Computed values

- diffusion of the interstitial B along the Σ11 (113)[1-10] symmetric tilt grain boundary in L12 Al3Sc: GGA-PBEsol (remark: not checked against measurements) energy change on moving the defect from bulk Al₃Sc to the boundary (negative if energetically favourable) -1.48 eV